First-principles data

Task: estimate the rev-vdW-DF2 result for diniobium nitride (space group Pnnm).
Answer: density of states within about 0.2 eV of the Fermi level 0.485 states/eV per atom

Task: estimate the PBE0 result for Al3InN4 (space group P-43m).
Answer: calculated band gap 4.47 eV

Task: estimate the PET-OMat-S (machine-learned potential) result for In4AsPSb2 (space group Cm) (+2.4% shear strain between [010] and [100]).
Answer: energy relative to the unstrained cell 1.084 meV/atom and shear stress 0.436 GPa

Task: estimate the rVV10 result for LiH4WNS4 (space group I-4).
Answer: volume 16.9 Å³ per atom

Task: estimate the r2SCAN+D3(BJ) result for Sc₄Ga₅Si₃ (space group Cm).
Answer: volume 17.3 Å³ per atom

Q: What does hybrid DFT (HSE06) give for ordered InP₀.₆Sb₀.₄ (space group Imm2)?
A: The calculated band gap is 0.24 eV.

Task: estimate the DFT (PBEsol) result for rhombohedral LaAlO3 (space group R-3c).
Answer: static permittivity 27.0
In experiments on it, the static permittivity is 23 (rhombohedral perovskite, 298 K).

Task: estimate the r2SCAN+D3(BJ)-ATM+SOC result for ordered InP₀.₈Sb₀.₂ (space group Imm2) (-1.2% biaxial strain parallel to (100)).
Answer: energy relative to the unstrained cell 3.103 meV/atom and mean in-plane stress, positive in tension -1.537 GPa

Task: estimate the DFT (PBEsol) result for TaSi₃C₄ (space group R3m).
Answer: density of states within about 0.2 eV of the Fermi level 0.333 states/eV per atom

Task: estimate the DFT (PBEsol) result for Ti₄Cr (space group I4/m) (-1.5% biaxial strain parallel to (001)) (remark: without LO-TO splitting).
Answer: top optical phonon 274 cm⁻¹

Q: What does DFT (r2SCAN) give for ordered AgSn₀.₅Ge₀.₅Br₃ (space group R3)?
A: The lowest optical phonon at the zone centre (negative if imaginary) is 25.83 cm⁻¹.

Task: estimate the DFT (r2SCAN) result for La₂SSe₂ (space group Immm) (remark: doubtful).
Answer: hole mass (harmonic mean over directions) 0.514 m_e

Task: estimate the hybrid DFT (HSE06) result for high-temperature hexagonal barium monoaluminate ([1-100] axis strained uniaxially by -0.75%).
Answer: lattice constant a 5.183 Å, lattice constant c 8.894 Å, density 4.077 g/cm³, mean distance to the nearest neighbour 1.907 Å, shortest distance from Ba to its first shell of neighbours 2.880 Å and longest distance from Ba to its first shell of neighbours 3.007 Å
Experiment gives unstrained BaAl2O4 (P63) a density of 3.99 g/cm³. Experiment gives unstrained BaAl2O4 (P6322) a = 5.224, c = 8.795 Å.

Task: estimate the DFT (r2SCAN) result for In₄Al₂NSbAs₄ (space group Pm) ([100] axis strained uniaxially by +0.5%).
Answer: energy relative to the unstrained cell 0.161 meV/atom and uniaxial stress, positive in tension 0.434 GPa

Q: What does PBEsol+DMFT give for Mg₂NiN₂ (space group C2/m)?
A: The largest lasting moment of a d shell in the paramagnet is 0.066 μB, the largest instantaneous moment of a d shell is 1.053 μB and the mass enhancement of the quasiparticles is 1.259.

Task: estimate the DFT (PBEsol) result for GeSi₅ (space group Imm2) (at 4 GPa).
Answer: volume 19.6 Å³ per atom

Q: What does DFT (r2SCAN) give for zinc-blende mercuric selenide (space group F-43m) (under uniaxial strain of -1.5% in the [111] direction, other dimensions fixed)?
A: The mean distance to the nearest neighbour is 2.664 Å, the shortest distance from Hg to its first shell of neighbours is 2.664 Å and the longest distance from Hg to its first shell of neighbours is 2.665 Å.

Q: What does HISS give for Ga2AlPSb2 (space group P3m1) (-2% biaxial strain in the (10-10) plane)?
A: The energy relative to the unstrained cell is 9.670 meV/atom and the mean in-plane stress, positive in tension is -3.084 GPa.

Q: What does DFT (r2SCAN) give for AlBP₂ (space group P-4m2) (-0.5% biaxial strain parallel to (001))?
A: The lattice constant a is 3.470 Å, the lattice constant c is 5.225 Å, the density is 2.633 g/cm³, the mean distance to the nearest neighbour is 2.114 Å, the shortest distance from B to its first shell of neighbours is 2.050 Å and the longest distance from B to its first shell of neighbours is 2.050 Å.

Q: What does PET-OMAD-S (machine-learned potential) give for HfAu₄Zn₃ (space group P4/mmm) (remark: without LO-TO splitting)?
A: The top optical phonon is 164 cm⁻¹.

Q: What does PET-OMat-S (machine-learned potential) give for AlWCN (space group P3m1)?
A: The elastic constant C44 is 30.77 GPa, the Poisson's ratio (Hill average) is 0.371, the longitudinal speed of sound in a polycrystal is 5.901 km/s, the transverse speed of sound in a polycrystal is 2.673 km/s and the elastic Debye temperature is 392.6 K.

Q: What does DFT (r2SCAN) give for CsInW₂O₈ (space group P-3m1) (-1% biaxial strain parallel to (10-10))?
A: The volume is 20.1 Å³ per atom.

Q: What does DFT (PBEsol) give for ZrScAg₈ (space group P4/m)?
A: The energy of formation is -0.17 eV per atom.

Q: What does DFT (r2SCAN) give for LaRu2GeAs (space group I4mm)?
A: The density of states within about 0.2 eV of the Fermi level is 0.425 states/eV per atom, the Drude plasma energy (mean over directions) is 3.912 eV, the Drude plasma energy (in the basal plane) is 3.077 eV, the Drude plasma energy (along c) is 5.195 eV, the resistivity times mean free path, ρλ (mean over directions) is 16.95 10⁻¹⁶ Ω m² and the resistivity times mean free path, ρλ (in the basal plane) is 25.78 10⁻¹⁶ Ω m².